Crystal; Functional; Remark; Enthalpy of reaction at 298 K [kJ mol⁻¹]
gas-phase reaction WCl4 + SiH4 → WHCl3 + SiH3Cl; CCSD(T)//PBE0-D3(BJ); not checked against measurements; 18.4